First-principles data

outward diffusion of O at the Rh(111) surface, the most weakly bound atom of an adsorbed layer of 10.6 O atoms/nm² (6 per cell), with the others left on the surface, from its most stable site 2.15 to 4.3 Å deep to that up to 2.15 Å deep / rev-vdW-DF2 + harmonic transition-state theory (remark: not checked against measurements) / log10 of the rate coefficient in 1/s at 200 °C -3.2 / log10 of the rate coefficient in 1/s at 300 °C -0.4 / log10 of the rate coefficient in 1/s at 400 °C 1.6
bare MgO(100), reaction Mg* + HCOOH(g) → Mg(HCOO)* + H* (on O) at a top Mg atom (originally bonded to 5 O), 1.41 nm² cell / ωB97M-V//r2SCAN+rVV10 (remark: not checked against measurements) / energy change on ligand uptake -1.59 eV
gaseous Cu(N2), name: (dinitrogen)copper / ωB97M-V without VV10//ωB97X-D3(BJ) (remark: not checked against measurements) / mean static electronic polarisability 9.10 Å3
an interstitial N2 molecule in amorphous InGaZnO4 of low density (4.75 g/cm³), mean over sites beside voids, Fermi level at the conduction band minimum, against N2 gas / DFT (r2SCAN) (remark: a learned potential made the glass; not checked against measurements; without dispersion) / formation energy in charge state 0 -0.21 eV
the gas-phase dissociative electron attachment e⁻ + SnF3(NH2) → SnF3⁻ + NH2 / ωB97M-V//ωB97X-D3(BJ) (remark: not checked against measurements) / thermodynamic threshold (T = 0 K) -1.04 eV
the reaction Ru(PhEt)(chd)* + O* → Ru(cyclo[CH2CHCHCHCHCH])(PhEt)* + OH* on Ru(0001) precovered with 7.5 O per nm², 1.59 nm² cell, PhEt: ethylbenzene, chd: 1,3-cyclohexadiene / optB88-vdW//rev-vdW-DF2 (remark: the same calculation in rev-vdW-DF2 missed its lab check on clean surfaces' barriers) / activation barrier with respect to the separately adsorbed reactants 0.78 eV
a 4-atom Mo cluster on bare cubic TaN(100), distorted, lowest form found, unreacted with the surface / r2SCAN+rVV10 (remark: this method missed its lab check; rests on an intact structure that is metastable against reacting with the surface; the program warned about an electronic state; the slab's magnetism may be an artefact; a soft, vacancy-free slab, unlike the real crystal) / energy released per atom when isolated adatoms aggregate into the cluster (positive if exothermic) 1.40 eV / dissociation energy for loss of one atom as an isolated adatom 2.50 eV / E_form per atom (vs. bulk metal) 1.76 eV / energy released per atom on forming the adsorbed cluster from free gas-phase atoms (positive if exothermic) 4.23 eV / energy to split into supported clusters of 2 and 2 atoms 2.68 eV
Si(001) with an overlayer of SiO2 (model 3), Si atom (bonded to 4 Si at 2.35 to 2.57 Å; 2.1 Å from the defect's centre; 7.7 Å into the Si from the interface) at a Si vacancy (charge -2; 8.8 Å into the Si from the interface) in a stack / PBEsol ΔSCF on HSE06 geometries (remark: atoms' shifts narrowly missed their lab check; one small model of the interface; the carrier is trapped on other atoms nearby; the frozen core made Si's shifts 12% too large in test molecules) / ΔEB(Si 2p) referenced to the mean EB inside the Si without the defect -0.76 eV / Si 2p binding energy shift due to initial-state effects, relative to the line averaged over the silicon interior before the defect is introduced -0.61 eV / Si 2p XPS shift, screening part (ref. average peak position inside defect-free silicon) -0.15 eV
gaseous HfF⁺, singlet, cation of: hafnium monofluoride / ωB97M-V//ωB97X-D3(BJ) (remark: spin-contaminated) / E(triplet) − E(singlet) 0.36 eV
gas-phase dissociation GaMe2(O2CH)⁺ → GaMe2⁺ + O2CH / ωB97M-V//ωB97X-D3(BJ) (remark: not checked against measurements) / energy change on dissociation at 0 K 1.76 eV
hafnium zirconate [No. 7], lanthanum substituting for zirconium (La_Zr), polar orthorhombic phase, Hf and Zr in alternate (001) planes, charge 0, spin 1/2, about C1 symmetry, nucleus: Hf with 7 O at 2.02 to 2.27 Å, 4.02 Å from the atom with the most spin / hybrid DFT (HSE06) (remark: a lower, rearranged state exists) / local spin population from Voronoi analysis 0.007 electrons / PAW-sphere p spin population of the atom 0.002 electrons / integrated d spin density inside the atomic PAW sphere 0.003 electrons
the gas-phase reaction GeH3(NEtMe) → GeH2 + HNEtMe / transition-state theory on ωB97M(2)//PBE0-D3(BJ) (remark: not checked against measurements) / log10 k∞ (s⁻¹) at 200 °C -11.1 / log10 k∞ (s⁻¹) at 300 °C -6.9 / log10 k∞ (s⁻¹) at 400 °C -3.8